{"compound": "La₅Te", "space_group": "P4/mmm", "method": "PBEsol", "second-order elastic constant C33 [GPa]": 40.09, "second-order elastic constant C44 [GPa]": 26.09, "directionally averaged bare plasma frequency [eV]": 3.343, "unscreened plasma energy in the basal plane [eV]": 3.300, "intraband plasma frequency ω_p (E ∥ c) [eV]": 3.427, "ρ × λ (directional average) [10⁻¹⁶ Ω m²]": 13.95}
{"compound": "LaLuNi₆Cu₄", "space_group": "P6/mmm", "method": "PBEsol", "second-order elastic constant C33 [GPa]": 288.2, "second-order elastic constant C44 [GPa]": 65.18, "frequency of the highest optical mode at Γ in the computed cell [1/cm]": 332.0, "formation energy referenced to the P6/mmm phases of LaNi₃Cu₂ and LuNi₃Cu₂ [meV/atom]": 4.318, "ν_VRH": 0.306, "longitudinal acoustic velocity (polycrystalline average) [km s⁻¹]": 5.081}
{"compound": "NbTi₂Ru₃", "space_group": "P4/mmm", "method": "HSE06", "second-order elastic constant C33 [GPa]": 428.5, "second-order elastic constant C44 [GPa]": 99.95, "ν_VRH": 0.298, "longitudinal acoustic velocity (polycrystalline average) [km s⁻¹]": 6.609, "transverse wave speed c_T in a polycrystalline solid [km s⁻¹]": 3.543, "Debye temperature (elastic) [K]": 481.5}
{"compound": "LaRh₂B₂P", "space_group": "I4/mmm", "method": "PBEsol", "second-order elastic constant C33 [GPa]": 214.1, "second-order elastic constant C44 [GPa]": 3.25, "ν_VRH": 0.392}